First-principles data

| Compound | Space group | System | Method | Remark | Result |
|---|---|---|---|---|---|
| Cu3N | No. 221 | Rh-for-Cu substitution (RhCu), 1/24 substitution | HSE06 | doubtful: the run may have ended in a false, metastable or unconverged electronic or spin state | ΔE_sub 1.65 eV |
| IrCo2NiGa4 | R-3m | (10-10) surface, 4.7 Å film | PBEsol | - | computed energy gap 0.00 eV |
| LaTlSeTe | No. 160 | - | TASK | - | computed maximum bandgap in the neighbourhood of the Fermi energy 2.552 eV; computed energy separation between the highest filled and lowest empty states 2.552 eV |
| Ni3ZnO7 | No. 148 | - | r2SCAN | - | volume per atom 10.1 Å^3/atom |
| RbICl | No. 2 | - | DD-r2SCANH | - | computed maximum bandgap in the neighbourhood of the Fermi energy 4.334 eV; computed energy separation between the highest filled and lowest empty states 4.334 eV |
| Sc3ZnAl2 | No. 123 | - | PBEsol | - | lowest optical-branch frequency at the BZ center (negative for an imaginary mode) 118.5 cm-1 |
| Zr2InAl | No. 123 | neutral vacancy on the Al sublattice (VAl), 32-atom simulation cell | PBEsol | doubtful: the average over energy may be far from the value at the Fermi level itself, and can even change the other way | electronic density of states near the Fermi level (within about 0.4 eV) 0.721 states/eV per atom |
| CaMgF4 | - | (001) film, about 8 Å thick (on the ordered crystal's own axes) | r2SCAN | - | ionisation energy 7.92 eV |